AlSBr (C2/m, #12) by HSE06+D3 → crystallographic density Dx 2.777 g/cm3, mean nearest-neighbor separation 2.259 Å, lattice constant a 14.26 Å, lattice parameter b 3.692 Å, unit-cell edge length c 6.798 Å, lattice angle β of the conventional cell 111.7 degrees